First-principles data

With MACE-MPA-0 (machine-learned potential), we obtain for CN$_2$RuTa$_2$ (Cm, monoclinic) a Voigt–Reuss–Hill shear modulus of 66.86 GPa and an E$_{VRH}$ of 180.1 GPa.

With MACE-MPA-0 (machine-learned potential), we obtain for GeSiTa$_2$ (Pmmm, orthorhombic) a Voigt–Reuss–Hill shear modulus of 68.68 GPa and an E$_{VRH}$ of 185.3 GPa.

With DFT (PBEsol), we obtain for 2H-AsIn (remark: doubtful) a Voigt–Reuss–Hill shear modulus of 24.10 GPa, an E$_{VRH}$ of 63.15 GPa, an elastic stiffness coefficient c$_{11}$ of 89.26 GPa, an elastic stiffness coefficient c$_{12}$ of 44.94 GPa, an elastic stiffness coefficient c$_{13}$ of 30.40 GPa and an elastic stiffness coefficient c$_{33}$ of 108.5 GPa. Measurements on AsIn (F-43m) find a shear modulus of 28 GPa and a Young's modulus of 74 GPa.

With PET-OMat-S (machine-learned potential), we obtain for CrTiCN (R3m) a Voigt–Reuss–Hill shear modulus of 105.2 GPa, an E$_{VRH}$ of 271.5 GPa, an elastic stiffness coefficient c$_{11}$ of 375.7 GPa, an elastic stiffness coefficient c$_{12}$ of 147.6 GPa, an elastic stiffness coefficient c$_{13}$ of 124.2 GPa and an elastic stiffness coefficient c$_{33}$ of 405.8 GPa.